Calculated properties

epsilon-cobalt monosilicide, (001)-oriented surface, 4.4 Å film; DFT (PBE) (remark: doubtful: it includes the strain energy of another functional's geometry); surface energy: 1.86 J/m2
As2S3 (P-1), sheet, 2 layers; HSE06@PBE; calculated band gap: 2.84 eV; vs experiment: bulk As2S3 (amorphous): optical gap = 2.39 eV (298 K, approximate)